Simulation summary

When a N-for-P substitution adjacent to a Ga vacancy in zinc-blende gallium phosphide (No. 216) (charge -1, spin 1, about C3v symmetry, nucleus: P with 4 Ga at 2.36 to 2.37 Å, 3.92 Å from the atom with the most spin, mean of 3 alike) is calculated with HSE (remark: the isotropic part lacks core polarization), the isotropic ³¹P hyperfine coupling constant is 10.9 MHz and the dipolar ³¹P hyperfine coupling T (A∥ = A_iso + 2T) is 6.14 MHz.